First-principles data

Q: What does r²SCAN-D4/SMD//B3LYP-D4 give for the reaction of CH3C(O)OOH with GeF2(SiH3)2 in water to give CH3COOH and GeF2(SiH3)(OSiH3) (pure water as a continuum only, non-dissociated solutes at 1 mol/L) (remark: checked against only a few measurements)?
A: The G(products) − G(reactants) at 25 °C is -434.6 kJ/mol.

Q: What does r2SCAN meta-GGA give for the CsCl-type RhAl(110) / about 10 Å of melt-quenched TaN / CsCl-type RhAl(110) junction (mean across 3 small structures, listed from the bottom, parallel close-packed rows) (remark: this method missed its lab check; a learned potential made the glass)?
A: The lowest unrelaxed work of separation among the cuts is 3.03 J/m² and the relaxed W_sep, weakest rigid-cut plane is 1.83 J/m².

Q: What does harmonic transition-state theory on r²SCAN+rVV10//rev-vdW-DF2 give for Mo(HF)(NH)F2* → Mo(NH)F2* + HF* on the Mo/N-terminated β-Mo2N(001) surface (remark: the same calculation in rev-vdW-DF2 missed its lab check on barriers)?
A: The log10 k_fwd (s⁻¹) at 200 °C is 7.6, the log10 k_fwd (s⁻¹) at 300 °C is 8.6, the log10 k_fwd (s⁻¹) at 400 °C is 9.4 and the lg(k_rev/s⁻¹) at 300 °C, site-normalised, unit coverages is 4.6.

Task: estimate the PBEsol + non-self-consistent spin-orbit coupling on rescaled r²SCAN geometries result for an unsupported 3.98-nm-thick nanosheet with (110) faces, made of Ta (elemental tantalum) [Im-3m] (17 ML thick).
Answer: g(EF), electronic density of states per atom at the Fermi level 1.31 states/(eV atom)